F migration toward the Ni/Si-terminated (111) face of NiSi from just beneath it, cell axes with b < a < c, 1.3 F/nm², from the most stable site within the top 2.15 Å out to the most stable site on the surface; r2SCAN+rVV10 on rescaled rev-vdW-DF2 geometries (remark: not checked against measurements; a host atom moved far off its site; metastable, as a structure with a displaced host atom lies lower; a whole plane shifted sideways, so it may depend on the slab's size; a lower minimum on the inner side makes the barrier from there higher; the saddle leads to a state with a displaced host atom; not the effective barrier, as the route passes a lower minimum that would trap the atom); energy of the saddle point relative to the starting site (without zero-point energy) 0.09 eV
outward diffusion of Cl at the Si-terminated NbSi2(10-12) surface, 1.0 Cl atoms/nm², from its most stable site 2.15 to 4.3 Å deep to that up to 2.15 Å deep; rev-vdW-DF2 (remark: not checked against measurements; metastable, as a structure with a displaced host atom lies over 1 eV lower; the saddle leads to a state with a displaced host atom; not the effective barrier, as the route passes a lower minimum that would trap the atom); energy of the saddle point relative to the starting site (without zero-point energy) 0.50 eV
outward migration of nitrogen at Ir(100), 1.7 N/nm², subsurface (≤ 2.15 Å deep) → surface, most stable site of each; r2SCAN+rVV10 on rescaled rev-vdW-DF2 geometries (remark: not checked against measurements; the real surface reconstructs, unlike this one; not the effective barrier, as the route passes a lower minimum that would trap the atom); energy of the saddle point relative to the starting site (without zero-point energy) 0.24 eV